## tetragonal ZrTaSi2As2 in P4mm, #99
DFT-r2SCAN results
electric field gradient V_zz at Zr: 0.53 ×10²¹ V/m²
quadrupole asymmetry parameter for zirconium: 0.00
Zr NQCC (absolute value): 2.25 MHz
highest pure quadrupole resonance frequency of zirconium: 0.674 MHz
electric field gradient V_zz at Ta: -12.8 ×10²¹ V/m²
quadrupole asymmetry parameter for tantalum: 0.00

## triclinic Rb2AgNp3S8 in P1, #1
r2SCAN+rVV10 results
E_hull: 113 meV atom⁻¹
cohesive energy: 4.64 eV/atom
crystal density: 4.90 g/cc